Calculated properties

[r²SCAN] Zn3Te2Se (space group Cc) (remark: signs depend on the cell's orientation): second-order NLO tensor element d33 = -48.2 pm/V, second-order NLO tensor element d12 = -33.8 pm/V, second-order NLO tensor element d11 = 33.2 pm/V, second-order NLO tensor element d32 = 23.9 pm/V, second-order NLO tensor element d31 = 23.5 pm/V, second-order NLO tensor element d13 = -0.17 pm/V
[r²SCAN+U] MgMnTi2O6 (space group R3), at 600 K: third-order force as a percentage of the second-order force for classical thermal displacements = 20, percent of heat-carrying phonon scattering due to four-phonon processes = 9, wave-like tunneling share of κL in percent = 20